{"formula": "FeTi2Te4", "sg": "C2/m", "xc": "PBEsol", "remark": "without LO-TO splitting", "maximum zone-center phonon frequency (no LO-TO splitting) [cm-1]": 274}
{"formula": "LiO2I", "sg": "Cmcm", "xc": "LDA", "remark": "doubtful: it relaxed to a cell whose proportions differ from the given one's by over 8%; without LO-TO splitting", "maximum zone-center phonon frequency (no LO-TO splitting) [cm-1]": 546}
{"formula": "orthorhombic BaFe₂Ga₅", "sg": "Immm", "xc": "PBEsol", "remark": "without LO-TO splitting", "maximum zone-center phonon frequency (no LO-TO splitting) [cm-1]": 316}
{"formula": "tetragonal UPTe", "sg": "P4/nmm", "xc": "PBEsol", "remark": "without LO-TO splitting", "maximum zone-center phonon frequency (no LO-TO splitting) [cm-1]": 305}
{"formula": "YCuSe2", "sg": "C2/m", "xc": "PBEsol", "remark": "without LO-TO splitting", "maximum zone-center phonon frequency (no LO-TO splitting) [cm-1]": 210}
{"formula": "tetragonal AsSO", "sg": "I4/mmm", "xc": "PBEsol", "remark": "without LO-TO splitting", "maximum zone-center phonon frequency (no LO-TO splitting) [cm-1]": 520}
{"formula": "tetragonal V₄CrMn", "sg": "P4/mmm", "xc": "PET-OMat-S (machine-learned potential)", "remark": "without LO-TO splitting", "maximum zone-center phonon frequency (no LO-TO splitting) [cm-1]": 329}
{"formula": "rhombohedral LiAl₂NbO₆", "sg": "R3", "xc": "MACE-MPA-0 (machine-learned potential)", "remark": "without LO-TO splitting", "maximum zone-center phonon frequency (no LO-TO splitting) [cm-1]": 729}
{"formula": "Mg4NiRhRu2Sb4", "sg": "I222", "xc": "PET-OMat-S (machine-learned potential)", "remark": "without LO-TO splitting", "maximum zone-center phonon frequency (no LO-TO splitting) [cm-1]": 264}
{"formula": "monoclinic Ag₅Cu₃", "sg": "P2/m", "xc": "EAM (force field)", "remark": "without LO-TO splitting", "maximum zone-center phonon frequency (no LO-TO splitting) [cm-1]": 233}
{"formula": "tetragonal TiPdNi₂Ge₂", "sg": "P4mm", "xc": "HSE06", "remark": "without LO-TO splitting", "maximum zone-center phonon frequency (no LO-TO splitting) [cm-1]": 301}
{"formula": "tetragonal Hf₃Co₄Ga", "sg": "P4/mmm", "xc": "PET-OMat-S (machine-learned potential)", "remark": "without LO-TO splitting", "maximum zone-center phonon frequency (no LO-TO splitting) [cm-1]": 210}